DFT results

ordered HgAs0.75P1.25 (No. 1) by r2SCAN+rVV10 -> enthalpy of formation 0.02 eV atom⁻¹
C10H17 (No. 2) by HSE06+D3 -> enthalpy of formation -0.14 eV atom⁻¹
NaSc2PS2 (No. 166) by r2SCAN+rVV10 -> enthalpy of formation -1.89 eV atom⁻¹
Li3Mn5Ni5Ge5 (No. 119) by r²SCAN -> enthalpy of formation -0.32 eV atom⁻¹
KAcO2 (No. 14) by r2SCAN+rVV10 -> enthalpy of formation -2.71 eV atom⁻¹
Ca6Ti3Ta5N14 (R-3m) by r²SCAN -> enthalpy of formation -1.52 eV atom⁻¹
ordered ScSe0.5S0.5 (No. 166) by r²SCAN -> enthalpy of formation -1.98 eV atom⁻¹
RaSnSeS2 (No. 62) by HSE06+D3 -> enthalpy of formation -1.19 eV atom⁻¹
Pb2HfTiO6 (R3) by r²SCAN -> enthalpy of formation -2.62 eV atom⁻¹
Ca4CoHf6Ti5O27F (No. 1) by r2SCAN+rVV10 -> enthalpy of formation -3.50 eV atom⁻¹
GaCr12N6 (No. 148), without spin polarization by r²SCAN -> enthalpy of formation -0.19 eV atom⁻¹
ScNbN2 (No. 11), without spin polarization by r²SCAN -> enthalpy of formation -1.74 eV atom⁻¹
KPrCdZnS4 (No. 156) by r²SCAN -> enthalpy of formation -1.46 eV atom⁻¹
LiZnGe2N4 (I-4) by r2SCAN+rVV10 -> enthalpy of formation -0.25 eV atom⁻¹
SnWS2 (No. 194) by r2SCAN+rVV10 -> enthalpy of formation -0.51 eV atom⁻¹
NaAgAs2 (Pna21) by r²SCAN -> enthalpy of formation -0.21 eV atom⁻¹